Calculated properties

| Formula | Symmetry | System | Theory | Result |
|---|---|---|---|---|
| BiMg16La2 | R3m, no. 160 | - | r2SCAN | density of states at the Fermi level with spin-orbit coupling 0.41 per eV per atom |
| Ga3Ir2Sr2 | C2/m, no. 12 | - | r2SCAN | density of states at the Fermi level 0.42 per eV per atom |
| BiEu2CaNa3Sb2 | Amm2, no. 38 | - | r2SCAN+rVV10 | energy above hull (E_hull) 2 meV atom⁻¹; crystal binding energy relative to isolated atoms 2.99 eV/atom; theoretical density 5.33 g cm⁻³; ΔHf (incl. SOC) -0.924 eV/atom |
| UK2O2Se2 | C2/m, no. 12 | - | r2SCAN | effective mass of electrons 10.00 m0 |
| Sr2CuO2F2 | I4/mmm | - | HSE06 | calculated bandgap 2.92 eV |
| In2La3Ba | Pm, no. 6 | - | r2SCAN | mean Bader atomic volume of barium 30.7 Å³; mean Bader atomic volume of lanthanum 29.8 Å³; mean Bader atomic volume of indium 44.9 Å³ |
| MgLi3K3Br8 | R-3m, no. 166 | - | r2SCAN+rVV10 | magnitude of CQ(Li) 0.017 MHz; frequency of the uppermost Li NQR line 0.008 MHz; principal EFG component Vzz at the Mg site 0.21 ×10²¹ V/m²; η of the EFG at Mg 0.00; magnitude of CQ(Mg) 1.03 MHz; frequency of the uppermost Mg NQR line 0.310 MHz |
| HgCsHF6 | Cm, no. 8 | - | r2SCAN | minimum hydrogen–fluorine bond distance d_min 1.00 Å; minimum mercury–fluorine bond distance d_min 1.92 Å; minimum cesium–fluorine bond distance d_min 2.98 Å |
| KTaAs2O8 | C2/m, no. 12 | - | r2SCAN | 3p-projected electron count per K site in the occupied bands 6.0; potassium 3p band centre (filled states only, valence band top at zero) -10.62 eV; 5d-projected electron count per Ta site in the occupied bands 2.3; tantalum 5d band centre (filled states only, valence band top at zero) -4.33 eV; 4s-projected electron count per As site in the occupied bands 0.5; arsenic 4s band centre (filled states only, valence band top at zero) -8.56 eV |
| RuLiNaO3 | C2/m, no. 12 | 99Ru Mössbauer parameters | r2SCAN | Ru isomer shift relative to Ru metal -0.27 mm/s; ruthenium nuclear quadrupole coupling e²Qq 0.67 mm/s; principal EFG component Vzz at the Ru site 8.66 ×10²¹ V/m²; η of the EFG at Ru 0.00 |
| K2PuCl6 | C2/m | - | r2SCAN+U | mean Bader atomic volume of potassium 23.5 Å³; mean Bader atomic volume of plutonium 17.7 Å³; mean Bader atomic volume of chlorine 35.6 Å³ |
| PaLuBa2O6 | Fm-3m, no. 225 | - | r2SCAN | splitting of the top two valence bands 0.00 eV |
| Au8AgPd2 | C2/m, no. 12 | - | r2SCAN | atomic volume 17.0 A^3/atom |
| SrLa3Ge8 | P-4m2 | - | r2SCAN | average net Bader charge per Sr atom 1.38 e; average net Bader charge per La atom 1.49 e; average net Bader charge per Ge atom -0.73 e |
| AlLiNa2As2 | Ibam, no. 72 | - | r2SCAN | hole effective mass along the c axis 0.67 m0; effective hole mass parallel to a 0.72 m0; effective hole mass parallel to b 3.1 m0 |
| Tb2Ni2Sn | P4/mbm | - | r2SCAN | ΔHf -0.60 eV/atom |
| BaMgZnBi2 | P3m1 | - | r2SCAN+rVV10 | average net Bader charge per Ba atom 1.28 e; average net Bader charge per Mg atom 1.54 e; average net Bader charge per Zn atom 0.24 e; average net Bader charge per Bi atom -1.53 e |
| Co5FeS8 | F-43m | - | r2SCAN | calculated bandgap 0.06 eV |
| C15H17N3O4 | P-1, no. 2 | - | r2SCAN+rVV10 shifted to the HSE06 gap | refractive index extrapolated to infinite wavelength 1.77; ε∞ 3.12; optical constant n at 589 nm 1.83; birefringence Δn at long wavelengths 0.491; Δn at 589 nm 0.586; Abbe's number 15 |
| Zn2Pd2Y | I4/mmm, no. 139 | - | r2SCAN | real relative permittivity (n² − k²) at 633 nm -13; imaginary dielectric function ε2(633 nm) 11 |
| Ba3In2O6 | I4/mmm | - | r2SCAN | elastic modulus c11 149 GPa; elastic modulus c12 108 GPa; elastic modulus c13 59.2 GPa; elastic modulus c33 159 GPa; elastic modulus c44 41.0 GPa; elastic modulus c66 68.2 GPa |
| Zn5Pt6Zr | Cmmm, no. 65 | - | r2SCAN | shear modulus 69.4 GPa; tensile modulus 186 GPa; Poisson's ratio ν 0.34; theoretical density 14.8 g cm⁻³; B 193 GPa; universal elastic anisotropy index 0.45 |
| MgCuNaS2 | P2/c, no. 13 | - | r2SCAN | 3d-projected electron count per Cu site in the occupied bands 9.7; copper 3d band centre (filled states only, valence band top at zero) -1.50 eV; 3p-projected electron count per S site in the occupied bands 5.2; sulfur 3p band centre (filled states only, valence band top at zero) -2.33 eV |
| CuBaF6 | R-3m, no. 166 | - | r2SCAN | spontaneous magnetization 0.11 T; degree of spin polarisation at the Fermi energy 100 % |